{"formula": "tetragonal HfZnMn", "sg": "I4mm, No. 107", "xc": "TM", "magnetic moment per atom [μB per atom]": 0.00}
{"formula": "trirutile Ta2VO6", "xc": "SCAN", "remark": "not the ground state", "magnetic moment per atom [μB per atom]": 0.33}
{"formula": "rhombohedral Sr8Ir4Fe3Co", "sg": "R3m, No. 160", "xc": "LDA", "magnetic moment per atom [μB per atom]": 0.58}
{"formula": "Hf2MoMn3", "sg": "R-3m", "xc": "vdW-DF-C09", "magnetic moment per atom [μB per atom]": 0.46}
{"formula": "Ni8Zn", "sg": "I4/mmm", "case": "-1% uniaxial strain along [110]", "xc": "SOGGA", "magnetic moment per atom [μB per atom]": 0.40}
{"formula": "rhombohedral WCo3", "sg": "R-3m, No. 166", "case": "in the unit cell of NbCo3", "xc": "BEEF-vdW", "magnetic moment per atom [μB per atom]": 0.23}
{"formula": "trigonal RbNaRhF6", "sg": "P312, No. 149", "xc": "LDA", "magnetic moment per atom [μB per atom]": 0.11}
{"formula": "triclinic C6H23N3NiO7Se", "sg": "P-1, No. 2", "xc": "HSE", "magnetic moment per atom [μB per atom]": 0.05}
{"formula": "tetragonal VMn2Ge", "sg": "P4/mmm, No. 123", "case": "+2.4% (100) biaxial strain", "xc": "OFR2", "remark": "doubtful", "magnetic moment per atom [μB per atom]": 0.25}
{"formula": "tetragonal TaNiCo2", "sg": "P4/mmm, No. 123", "xc": "LDA", "magnetic moment per atom [μB per atom]": 0.13}
{"formula": "rhombohedral PtCo3Ga4", "sg": "R3, No. 146", "case": "in the unit cell of PtPd3Ga4", "xc": "LAK", "magnetic moment per atom [μB per atom]": 0.50}
{"formula": "PuBr3", "case": "atomically thin sheet", "xc": "PBEsol+SOC", "magnetic moment per atom [μB per atom]": 1.17}